{"formula": "Ir2Pt19Rh15", "sg": "Cm, No. 8", "case": "closely spaced dopants", "xc": "r²SCAN+SOC", "density of states within about 0.4 eV of the Fermi level [states/eV per atom]": 1.426}
{"formula": "Mg3Y", "sg": "Pm-3m, No. 221", "case": "neutral Y_Mg defect, simulation box of 32 atoms", "xc": "LAK", "density of states within about 0.4 eV of the Fermi level [states/eV per atom]": 0.672}
{"formula": "Al4GaIr5", "sg": "P4/mmm, No. 123", "case": "neutral v_Ir defect (site 2 of 3), simulation box of 40 atoms", "xc": "r²SCAN+SOC", "density of states within about 0.4 eV of the Fermi level [states/eV per atom]": 0.211}
{"formula": "1T-TaSe2", "sg": "P-3m1", "xc": "rVV10", "density of states within about 0.4 eV of the Fermi level [states/eV per atom]": 0.524}
{"formula": "W4Mo5", "sg": "I4/mmm", "case": "Cr substituting for W, 1 in 12", "xc": "v2-sregTM", "density of states within about 0.4 eV of the Fermi level [states/eV per atom]": 0.599}
{"formula": "Pd2Ge", "sg": "P31m", "case": "Au substituting for Pd (11-fold site), 1 in 18", "xc": "HSE06", "density of states within about 0.4 eV of the Fermi level [states/eV per atom]": 0.150}
{"formula": "AgMo5", "sg": "C2/m, No. 12", "case": "neutral Ag_Mo defect (site 3 of 3), simulation box of 36 atoms", "xc": "r2SCAN", "density of states within about 0.4 eV of the Fermi level [states/eV per atom]": 0.621}
{"formula": "In6Pd", "sg": "P4/mmm, No. 123", "case": "neutral v_In defect (site 2 of 3), simulation box of 28 atoms", "xc": "r2SCAN", "density of states within about 0.4 eV of the Fermi level [states/eV per atom]": 0.451}
{"formula": "AuBa2Ga3Ge4", "sg": "P-4m2, No. 115", "case": "neutral v_Ga defect (5-fold site), simulation box of 30 atoms", "xc": "HSEsol", "density of states within about 0.4 eV of the Fermi level [states/eV per atom]": 0.316}
{"formula": "tetra-auricupride (AuCu)", "case": "vanadium incorporated on the copper sublattice, sublattice concentration 1/16", "xc": "r2SCAN", "density of states within about 0.4 eV of the Fermi level [states/eV per atom]": 0.340, "spin polarisation near the Fermi level [%]": 10.41, "net spin moment of the cell [μB]": 2.497, "largest spin moment on one atom [μB]": 2.344}
{"formula": "NbS3Te3W2", "sg": "Cm, No. 8", "case": "Se_S defect (site 2 of 3), sublattice concentration 1/9", "xc": "BEEF-vdW", "density of states within about 0.4 eV of the Fermi level [states/eV per atom]": 0.358}
{"formula": "AlC2N2Nb3", "sg": "P3m1, No. 156", "case": "neutral v_Nb defect (next to 4 C), simulation box of 32 atoms", "xc": "PBEsol", "density of states within about 0.4 eV of the Fermi level [states/eV per atom]": 0.425}
{"formula": "Ge3La2Pd4Si", "sg": "P-4m2, No. 115", "case": "Ag_Pd defect (site 1 of 3), sublattice concentration 1/16", "xc": "HSE06", "density of states within about 0.4 eV of the Fermi level [states/eV per atom]": 0.390}
{"formula": "MoRu5", "sg": "Amm2, No. 38", "case": "W_Mo defect, sublattice concentration 1/6", "xc": "r2SCAN", "density of states within about 0.4 eV of the Fermi level [states/eV per atom]": 0.836}
{"formula": "Cu3Ni", "sg": "I4/mmm, No. 139", "case": "neutral Cu_Ni defect, simulation box of 32 atoms", "xc": "r2SCAN", "density of states within about 0.4 eV of the Fermi level [states/eV per atom]": 0.498}
{"formula": "NbNi7", "sg": "P-6m2, No. 187", "xc": "r²SCAN+SOC", "remark": "doubtful: the average over energy may be far from the value at the Fermi level itself, and can even change the other way", "density of states within about 0.4 eV of the Fermi level [states/eV per atom]": 1.395}
{"formula": "HfFeNi4", "sg": "R3m", "xc": "HSE12s", "remark": "doubtful: the cell isn't fully relaxed", "density of states within about 0.4 eV of the Fermi level [states/eV per atom]": 0.439, "spin polarisation near the Fermi level [%]": -24.22, "largest spin moment on one atom [μB]": 3.491, "energy of mixing from HfFe5 and HfNi5 in the F-43m structure [meV/atom]": -85.74}
{"formula": "B4CrTa", "sg": "P6/mmm, No. 191", "case": "Cu_Cr defect, sublattice concentration 1/4", "xc": "LDA", "density of states within about 0.4 eV of the Fermi level [states/eV per atom]": 0.439, "spin polarisation near the Fermi level [%]": 9.92, "net spin moment of the cell [μB]": 1.687, "largest spin moment on one atom [μB]": 0.536}
{"formula": "Cu3La4O4S4", "sg": "Fmm2, No. 42", "xc": "PBEsol", "remark": "doubtful: it relaxed to a cell whose proportions differ from the given one's by over 8%", "density of states within about 0.4 eV of the Fermi level [states/eV per atom]": 0.403}
{"formula": "WMoRu5Ir", "sg": "Amm2", "xc": "r2SCAN", "density of states within about 0.4 eV of the Fermi level [states/eV per atom]": 0.828}
{"formula": "LaCuO3", "sg": "R-3c", "case": "As substituting for Cu, 12.5% As", "xc": "PBEsol", "density of states within about 0.4 eV of the Fermi level [states/eV per atom]": 0.280}
{"formula": "Mg2ScSn", "sg": "P4/mmm", "case": "neutral Sc vacancy, 32-atom cell", "xc": "r2SCAN", "density of states within about 0.4 eV of the Fermi level [states/eV per atom]": 0.348}
{"formula": "B2 RuV", "sg": "Pm-3m, No. 221", "case": "Hf_Ru defect, 12.5% Hf-doped", "xc": "HISS", "density of states within about 0.4 eV of the Fermi level [states/eV per atom]": 0.802}
{"formula": "Co2GaZr5", "sg": "I4/mcm, No. 140", "case": "Pb_Ga defect, sublattice concentration 1/4", "xc": "r2SCAN", "density of states within about 0.4 eV of the Fermi level [states/eV per atom]": 1.032}
{"formula": "Al4CuRh3", "sg": "Pmmm, No. 47", "xc": "HISS", "density of states within about 0.4 eV of the Fermi level [states/eV per atom]": 0.270}
{"formula": "LaAuIn5", "sg": "P4/mmm", "xc": "HSE12s", "density of states within about 0.4 eV of the Fermi level [states/eV per atom]": 0.377}
{"formula": "B4MoNbTa2", "sg": "Amm2, No. 38", "case": "neutral He_i defect, simulation box of 24 atoms", "xc": "r²SCAN+SOC", "density of states within about 0.4 eV of the Fermi level [states/eV per atom]": 0.333}
{"formula": "Pd2Si", "sg": "Fm-3m", "case": "As substituting for Si, 1 in 8", "xc": "r2SCAN", "density of states within about 0.4 eV of the Fermi level [states/eV per atom]": 0.475}
{"formula": "HfN6Nb3V2", "sg": "P3m1, No. 156", "case": "Pb_Hf defect, sublattice concentration 1/4", "xc": "r²SCAN+SOC", "density of states within about 0.4 eV of the Fermi level [states/eV per atom]": 0.325}
{"formula": "CoCuAu2In2", "sg": "C2/m", "xc": "r2SCAN", "density of states within about 0.4 eV of the Fermi level [states/eV per atom]": 0.405, "energy of mixing from CuAuIn and CoAuIn in the Imma structure [meV/atom]": 10.55}
{"formula": "ZrTe3", "sg": "P21/m", "case": "P substituting for Te (site 3 of 3), 1 in 24", "xc": "HSE06+D3(BJ)", "density of states within about 0.4 eV of the Fermi level [states/eV per atom]": 0.233}
{"formula": "Au7CuIn2Sb2", "sg": "C2/m", "case": "neutral Cu interstitial, 24-atom cell", "xc": "HISS", "remark": "doubtful: the cells may differ in a second way, such as a distortion that only some of them made, so their differences needn't come from the stated change", "density of states within about 0.4 eV of the Fermi level [states/eV per atom]": 0.298}